Crystal	Symmetry	Case	Method	Remark	Result
Sc3RhCo2 (101) surface	P4/mmm, #123	11.8 Å film	vdW-DF	doubtful	N(E) within ~0.2 eV of EF 0.625 states/eV per atom
Rh3Zn2Sb	P-3m1	-	r2SCAN+SOC	-	N(E) within ~0.2 eV of EF 0.519 states/eV per atom
LaNiGeN	P4/nmm	-	DFT (LDA)	-	N(E) within ~0.2 eV of EF 0.508 states/eV per atom
Nb5Ni	Cmmm, #65	-	r2SCAN+rVV10	-	N(E) within ~0.2 eV of EF 0.946 states/eV per atom
TiCoSi4	R-3m, #166	-	DFT-r2SCAN	-	N(E) within ~0.2 eV of EF 0.288 states/eV per atom
Y6CoCu5	Immm	(001) surface, 14.4 Å film	r2SCAN+rVV10	-	N(E) within ~0.2 eV of EF 0.709 states/eV per atom
Ta2NbWRu2 (100) surface	Cmmm, #65	6.7 Å film	DFT-HSE06	-	N(E) within ~0.2 eV of EF 0.564 states/eV per atom
Pu2Pd2In	P4/mbm, #127	-	DFT-HSE06	not the ground state	N(E) within ~0.2 eV of EF 0.498 states/eV per atom; spin polarisation in the vicinity of the Fermi level -1.18 %; maximum spin magnetic moment on a single atom 4.798 Bohr magnetons
Mg6PtGa2 (10-10) surface	P-62m, #189	20.1 Å film	BEEF-vdW	-	N(E) within ~0.2 eV of EF 0.410 states/eV per atom
Mn2FeGa	F-43m	(110) surface, 6.0 Å film	DFT-r2SCAN	-	N(E) within ~0.2 eV of EF 0.668 states/eV per atom; spin polarisation in the vicinity of the Fermi level -23.81 %; maximum spin magnetic moment on a single atom 3.702 Bohr magnetons
NiAu2 (001) surface	C2/m, #12	13.4 Å film	DFT-PBEsol	-	N(E) within ~0.2 eV of EF 0.898 states/eV per atom; spin polarisation in the vicinity of the Fermi level -40.90 %; maximum spin magnetic moment on a single atom 0.324 Bohr magnetons
Ba2Cu3O5 (010) surface	Immm, #71	5.9 Å film	HISS	-	N(E) within ~0.2 eV of EF 0.230 states/eV per atom